HSE06 hybrid DFT predicts that the (112̄0) facet of trigonal ScAu₂AgGa₂ [P3̄m1] (8.9 Å film) has a calculated energy band gap of 0.00 eV.

HSE06 hybrid DFT gives the (100) facet of tetragonal AgCuHgSiS₄ [I4̄] (13.8 Å film) a calculated energy band gap of 0.00 eV.

vdW-DF-C09 predicts that YBiO4 [C2/c] has a calculated energy band gap of 0.92 eV.

HISS+SOC predicts that the (001) facet of monoclinic MgSe₂ [C2/m] (9.7 Å film) has a calculated energy band gap of 2.38 eV.

WC predicts that the (101̄0) facet of trigonal Ba₂Sr₇ [P3̄m1] (11.6 Å film) has a calculated energy band gap of 0.00 eV.

HSE06 hybrid DFT predicts that tetragonal Pd₂NiIn₃ [P4/mmm] has a calculated energy band gap of 0.00 eV.

HSE06+D3(BJ) predicts that a sheet of IrSF [P3m1] (2 layers) has a calculated energy band gap of 2.09 eV.

HSE06 hybrid DFT gives monoclinic AlGa₃Sb₄O₁₆ [C2] a calculated energy band gap of 3.36 eV.

HSE06 hybrid DFT predicts that the (100) facet of tetragonal YFe₄Si₂ [P4₂/mnm] (10.5 Å film) has a calculated energy band gap of 0.00 eV.

HSEsol gives the (112̄0) facet of hexagonal Ba₄IrCuZn₂ [P6̄m2] (8.9 Å film) a calculated energy band gap of 0.00 eV.

r2SCAN meta-GGA gives a thin (100)-oriented layer of Hf₅In₂ (about 13 Å thick ({211} on the underlying cubic axes), with Sc for the outermost Hf) a calculated energy band gap of 0.00 eV.

HSE06 hybrid DFT predicts that orthorhombic MnSbS₂Cl [Pnma] (remark: not the ground state) has a calculated energy band gap of 2.15 eV.

HSE06 hybrid DFT gives the (100) surface of Rh3NiB2 [C2/m] (5.5 Å film) a calculated energy band gap of 0.00 eV.

HSE06 hybrid DFT gives the (100) facet of monoclinic Rh₃Sn₄ [C2/m] (18.8 Å film) a calculated energy band gap of 0.00 eV.

DFT (PBEsol) predicts that monoclinic Pd₃Sn₄ [C2/m] has a calculated energy band gap of 0.00 eV.

HSE06 hybrid DFT gives the (101̄0) facet of trigonal Mg₄Pd₂Ag₃ [P3̄m1] (7.8 Å film) a calculated energy band gap of 0.00 eV.

r2SCAN meta-GGA gives triclinic K₂Sb₂STeSe₂ [P1] a calculated energy band gap of 1.28 eV.

HSE06 hybrid DFT predicts that tetragonal Cs₈K₂Cu₂O₄TeS [I4/mmm] has a calculated energy band gap of 2.11 eV.

r2SCAN meta-GGA predicts that the (101) facet of tetragonal Ba₂Rh [P4₂/mnm] (7.7 Å film) has a calculated energy band gap of 0.00 eV.

r²SCAN+SOC gives tetragonal ZrNb₂Mo [P4/mmm] a calculated energy band gap of 0.00 eV.

HSE06 hybrid DFT predicts that trigonal Y₂Cu₆Al [P3̄m1] has a calculated energy band gap of 0.00 eV.

HSE06 hybrid DFT gives tetragonal K₂CuAuCl₂Br₄ [I4/mmm] (remark: doubtful: two programs disagree under PBEsol) a calculated energy band gap of 1.12 eV.

r²SCAN+D3(BJ) gives a 2D sheet of rhombohedral H₃OBr [R3m] (1 layer) a calculated energy band gap of 5.99 eV.

r2SCAN meta-GGA gives the (101) facet of tetragonal Au₅Ag₄Ge [P4/mmm] (5.7 Å film) a calculated energy band gap of 0.00 eV.

HSE06 hybrid DFT gives the (11-20) surface of GeSi3C [R-3m] (3.6 Å film) a calculated energy band gap of 0.00 eV.

HSE06 hybrid DFT predicts that the (100) surface of Cd4HgSeTe4 [Imm2] (9.1 Å film) has a calculated energy band gap of 1.96 eV.

HSE06 hybrid DFT gives the (100) facet of tetragonal CaRuNiSi₂ [I4̄m2] (5.9 Å film) a calculated energy band gap of 0.00 eV.

HSE06 hybrid DFT gives the (112̄0) facet of rhombohedral BaAgZn₂ [R3m] (4.5 Å film) a calculated energy band gap of 0.00 eV.

HSE06 hybrid DFT gives Pb2HfZrO6 [R-3] a calculated energy band gap of 3.83 eV.

r²SCAN+rVV10 predicts that a sheet of Mg2SeI2 [R-3m] (2 layers) has a calculated energy band gap of 3.19 eV.

HSE06 hybrid DFT predicts that the (10-10) surface of PdAu3 [P63/mmc] (9.8 Å film) has a calculated energy band gap of 0.00 eV.

HSE06 hybrid DFT predicts that tetragonal Ti₂RuB₂ [P4/mbm] has a calculated energy band gap of 0.00 eV.